DFT results

1. Mn4 Si4 Zr3 (#71): r2SCAN elastic constant C11 240 GPa, elastic constant C12 78.3 GPa, elastic constant C13 65.1 GPa, elastic constant C22 210 GPa, elastic constant C23 51.1 GPa, elastic constant C33 286 GPa